Simulation summary

TASK gives interstitial H near the interface of HfO2 on Ga-terminated GaAs(001) (5.4 Å into the GaAs from interface 2, the lower cation-terminated (001) face of GaAs against HfO2, bonded to 1 As + 1 Ga at charge +1, bonded to 1 Ga at charge -1) (remark: one site in one model; shallow levels aren't counted; its depth differs with its charge) a stable charge with the Fermi level at the VBM of GaAs of 1 e and a stable charge with the Fermi level at the CBM of GaAs of -1 e.
DFT-HSE06 gives an interfacial As dangling bond backed by two Ga and one Al, with F added, in Al₂O₃ on As-terminated GaAs(001) (1.0 Å into GaAs from its As-terminated (001) underside, which forms interface 2 with Al₂O₃) (remark: one site in one model; shallow levels aren't counted; a lower structure may be missing; the passivant also bonds to other atoms; the passivant doesn't stay bonded at the defect; includes a wider rearrangement of the stack; the defect moves or rebonds away from this site) a stable charge with the Fermi level at the VBM of GaAs of 0.00 e and a stable charge with the Fermi level at the CBM of GaAs of -2 e.